Q: What does PET-OMat-S (machine-learned potential) give for double half-Heusler Ti$_{2}$Ni$_{2}$InSb?
A: The bulk modulus B$_{0}$ is 119 GPa.

Q: What does r2SCAN give for AlPd$_{2}$Ga (Cmcm, #63) (lattice parameters set to MgPd$_{2}$Ga values)?
A: The room-temperature resistivity is 21 uOhm cm.

Task: estimate the optB88-vdW result for Ba$_{3}$STe$_{2}$ (P$\bar{3}$m1, #164).
Answer: cell volume per atom 40 Å³/atom

Task: estimate the HSEsol result for Ga$_{2}$TeS (P$\bar{3}$m1, #164) (+6.75% [1$\bar{1}$00]/[0001] shear strain).
Answer: computed lowest direct bandgap 1.389 eV

Task: estimate the rev-vdW-DF2 result for MoWV$_{8}$ (P$\bar{1}$, #2).
Answer: computed band gap 0.0 eV

Task: estimate the r2SCAN result for SrCaGaSbO$_{6}$ (I$\bar{4}$, #82).
Answer: heat of formation -2.5 eV/atom

Q: What does PET-OMat-S (machine-learned potential) give for Rb$_{3}$K$_{3}$TeS$_{2}$Se$_{3}$ (R3, #146) (-1.5% [1$\bar{1}$00] uniaxial strain)?
A: The strain energy per atom is 0.522 meV/atom and the applied uniaxial stress (σ > 0 for tension) is -0.289 GPa.

Q: What does HSE06 give for CdGaAsS (R3m, #160)?
A: The heat of formation is -0.6 eV/atom.

Q: What does PET-OMAD-S (machine-learned potential) give for GeSi$_{7}$ (P3m1, #156) ((10$\bar{1}$0) biaxial strain, ε = -0.5%)?
A: The cell volume per atom is 20 Å³/atom.

Task: estimate the r2SCAN+rVV10 result for RuNiIr (I4mm, #107).
Answer: (ρλ)_ab 4.233 10⁻¹⁶ Ω m² and bulk resistivity × MFP, c direction 6.742 10⁻¹⁶ Ω m²

Task: estimate the r2SCAN+D3(BJ) result for HgGaSSe (R3m).
Answer: lowest optical-branch frequency at the BZ center (negative for an imaginary mode) 10.71 cm⁻¹

Q: What does mTASK give for cesium pentafluoroaluminate (Cs$_{2}$AlF$_{5}$) (P4/mmm, #123)?
A: The CBM effective mass is 0.74 m_0.

Q: What does HSEsol+SOC give for AuPd$_{2}$In$_{3}$ (P4/mmm, #123)?
A: The cell volume per atom is 18 Å³/atom.

Task: estimate the r2SCAN result for ZnAs (Pbca) (at 16 GPa).
Answer: longest As–X distance (X = first-shell neighbor) 2.543 Å and dilatation ΔV/V -14.30 %

Q: What does r2SCAN+SOC give for Hf$_{2}$Ti$_{3}$VIn$_{2}$C$_{2}$ (Fmmm, #69)?
A: The cell volume per atom is 16 Å³/atom.

Q: What does PBEsol give for TaNb$_{5}$N$_{6}$ (P$\bar{6}$m2, #187)?
A: The cell volume per atom is 10 Å³/atom.

Task: estimate the LDA result for Mg$_{4}$ZnCdSe$_{6}$ (P1, #1) (remark: doubtful: it includes the strain energy of another functional's geometry).
Answer: heat of formation -1.0 eV/atom

Q: What does optB88-vdW give for BaRh2Ga3 (P6/mmm)?
A: The D(E) averaged from about 0.2 eV below to about 0.2 eV above E$_{F}$ is 0.715 states/eV per atom.

Q: What does LDA give for Nb$_{3}$CoAl$_{3}$Ga$_{2}$ (P$\bar{6}$2m, #189)?
A: The D(E) averaged from about 0.2 eV below to about 0.2 eV above E$_{F}$ is 1.045 states/eV per atom and the maximum local spin moment is 0.000 μ_B.

Q: What does r2SCAN give for γ′-tetranickel nitride ((001) biaxial strain, ε = +2.4%) (remark: doubtful: the cells may be in different spin or electronic states, so their differences needn't come from the stated change)?
A: The net spin moment is 0.4 μB per atom.

Task: estimate the rVV10 result for W$_{4}$Se$_{3}$S$_{3}$Te$_{2}$ (P1, #1) (remark: doubtful: it relaxed to a cell whose proportions differ from the given one's by over 8%).
Answer: hole effective mass (harmonic mean over directions) 0.915 m_0, G$_{VRH}$ 31.28 GPa, Young's modulus E in the Hill approximation 77.79 GPa, maximum zone-centre vibrational frequency of the computational cell 371.8 cm⁻¹, mixing enthalpy with respect to Cm W$_{2}$S$_{3}$Te and Cm W$_{2}$Se$_{3}$Te 10.09 meV/atom and Voigt-Reuss-Hill Poisson ratio ν$_{VRH}$ 0.244

Q: What does HSE06 give for NbPt$_{3}$ (P6$_{3}$/mmc, #194)?
A: The θ$_{D}$^el is 331.6 K.

Task: estimate the PET-OMAD-S (machine-learned potential) result for MgPt$_{5}$ (Cmmm, #65) (-0.75% [100] uniaxial strain).
Answer: cell volume per atom 15 Å³/atom

Q: What does PBEsol give for LiLa2AuO2S2 (P-4m2)?
A: The cell volume per atom is 17 Å³/atom.

Task: estimate the PBEsol result for In$_{4}$BP$_{2}$As$_{3}$ (R3m, #160).
Answer: D(E) averaged from about 0.2 eV below to about 0.2 eV above E$_{F}$ 0.045 states/eV per atom, G$_{VRH}$ 28.15 GPa, Young's modulus E in the Hill approximation 73.95 GPa, elastic tensor component C$_{11}$ 97.38 GPa, elastic tensor component C$_{12}$ 49.92 GPa and elastic tensor component C$_{13}$ 40.62 GPa

Task: estimate the r2SCAN result for BaSrPdAl (R3m, #160).
Answer: (ρλ)_ab 16.18 10⁻¹⁶ Ω m² and bulk resistivity × MFP, c direction 33.57 10⁻¹⁶ Ω m²

Task: estimate the AM05 result for Li2AgIn (F-43m).
Answer: D(E) averaged from about 0.2 eV below to about 0.2 eV above E$_{F}$ 0.319 states/eV per atom, mean carrier speed at the Fermi energy 10.45 10⁵ m/s, intraband plasma frequency ω$_{p}$ (isotropic average) 7.417 eV and orientation-averaged ρλ product 9.716 10⁻¹⁶ Ω m²

Task: estimate the HSE03 result for Nb$_{6}$AlGa (Pm$\bar{3}$, #200).
Answer: computed band gap 0.0 eV

Task: estimate the PET-MAD-S 1.6 (machine-learned potential) result for KBrF$_{2}$ (P6$_{3}$/mmc, #194) (remark: without LO-TO splitting).
Answer: top zone-centre optical mode 490 cm⁻¹

Q: What does HSE06 give for CsAlS$_{2}$ (C2/c, #15) (+0.8% [010] uniaxial strain)?
A: The computed lowest direct bandgap is 4.426 eV.

Task: estimate the HSE06+D3(BJ) result for Hf$_{2}$ZrS$_{2}$Se$_{4}$ (C2/m, #12) ((001) biaxial strain, ε = -3%) (remark: without LO-TO splitting).
Answer: top zone-centre optical mode 333 cm⁻¹

Q: What does PET-OMAD-S (machine-learned potential) give for LiCuGa$_{2}$Se$_{4}$ (I$\bar{4}$2m, #121) (+0.5% [100] uniaxial strain)?
A: The cell volume per atom is 22 Å³/atom.